{"compound": "Zr2CaBaO6", "space_group": "P4/mmm", "method": "HSE06@PBE", "calculated band gap [eV]": 5.1}
{"compound": "Sn2GeSiO8", "space_group": "Pm", "system": "+0.5% biaxial strain in the (001) plane", "method": "HSE06@PBE", "calculated band gap [eV]": 2.9}
{"compound": "ZnGePAs", "space_group": "I2_12_12_1", "system": "+2% uniaxial strain along [010]", "method": "rev-vdW-DF2", "calculated band gap [eV]": 0.3}
{"compound": "NaPF6", "space_group": "R-3", "method": "GW (G0W0 from PBE)", "calculated band gap [eV]": 12.5}
{"compound": "low cristobalite (SiO2)", "system": "-1.5% biaxial strain in the (001) plane", "method": "LDA", "calculated band gap [eV]": 5.4, "observed": "unstrained SiO2 (amorphous, fused silica): band gap = 9.0 eV (298 K)"}
{"compound": "diopside (MgCaSi2O6)", "system": "-1% biaxial strain in the (001) plane", "method": "HSE06@PBE", "calculated band gap [eV]": 7.4}
{"compound": "Pt3TiSi3Ge", "space_group": "Pm", "system": "+2% uniaxial strain along [010], other dimensions held", "method": "PBE", "calculated band gap [eV]": 0.0}
{"compound": "Al5P3Sb2", "space_group": "R3m", "method": "HSE06", "calculated band gap [eV]": 1.1}
{"compound": "Bi3Au", "space_group": "P4/mmm", "method": "r2SCAN", "calculated band gap [eV]": 0.0}
{"compound": "Be2Zn2SeSTe2", "space_group": "P3m1", "method": "HSE06", "calculated band gap [eV]": 1.9}
{"compound": "PdNi3Ti2Si2", "space_group": "Pmm2", "method": "PBEsol", "calculated band gap [eV]": 0.0}
{"compound": "FeTaO2S2", "space_group": "P2/m", "system": "on the lattice of FeTaO2Se2", "method": "LAK", "calculated band gap [eV]": 0.0}
{"compound": "ABW-type AlCsSiO4", "system": "+2.4% shear strain between [010] and [001]", "method": "PBE", "calculated band gap [eV]": 4.7}
{"compound": "MoTiHf2C4", "space_group": "C2/m", "system": "-1.5% uniaxial strain along [010]", "method": "WC", "calculated band gap [eV]": 0.0}
{"compound": "PtZrS4", "space_group": "P2/m", "system": "+1% uniaxial strain along [001]", "method": "PBE0@PBE", "calculated band gap [eV]": 1.8}
{"compound": "CuPt-ordered GaAlAs2", "space_group": "R3m", "system": "+3% uniaxial strain along [0001]", "method": "PBE", "calculated band gap [eV]": 0.5}